Computed values

r2SCAN+rVV10 gives the NbN(10-10) [P-6m2]/GaP(110) [F-43m] interface a minimum interfacial distance of 1.76 Å and an interface dipole of 1.39 eV.
r2SCAN+rVV10 with HSE06 band edges gives CoB(110) [Pnma] deposited on Ba2In2O5(100) [Ima2] (remark: this method failed a lab check: a barrier's change between two metals on one substrate) a Schottky barrier to the conduction band of -0.17 eV and a Schottky barrier to the valence band of 2.35 eV.